DFT results

## clean Cu(111) surface, reaction [C2H5S]* + HfCl4 → Cl* + [C2H5S]HfCl3 at a full inhibitor layer of ethanethiol (bound by EtSH → C2H5S* + ½ H2; 6.1 per nm²), 1.48 nm² periodic slab model
optB88-vdW//r²SCAN+rVV10 results
remark: not checked against measurements; the separated products may be too high
ΔE, separated reactants → separated products: 0.66 eV

## AlCl3 adsorbed on a β-Si3N4(0001) surface terminated with 6.0 NH2 nm⁻² and 6.0 NH nm⁻², non-dissociative adsorption, θ = 0.67 nm⁻²
rev-vdW-DF2//r²SCAN+rVV10 results
remark: not checked against measurements; counts from the monomer, though the vapour can be largely dimers
adsorption energy E_ads (negative = exothermic): -2.18 eV

## H at an interstitial site in amorphous In-Ga-Zn oxide (In:Ga:Zn = 1:3:6 at. ratio), number of atoms: 154, sample index: 7, Fermi level: CBM, reference: ½H2
DD-PBE0 results
remark: a learned potential made the glass; not checked against measurements; includes a lasting rearrangement of the glass
ΔEf of OH adjacent to two trapped electrons at its lowest-energy site (q = -1): -0.51 eV

## 4H-SiC, silicon antisite on the carbon site, 4H polytype, charge +1, spin 1/2, on the quasi-cubic site of C, about C1 symmetry, nucleus: C with 4 Si at 1.85 to 1.90 Å, 3.18 Å from the atom with the most spin
PBEsol on HSE06 geometries results
isotropic ¹³C hyperfine coupling constant: 2.78 MHz
dipolar ¹³C hyperfine coupling constant T (A∥ = a_iso + 2T): 3.53 MHz
∫(ρ↑ − ρ↓) dV over the atom's Voronoi cell: 0.031 electrons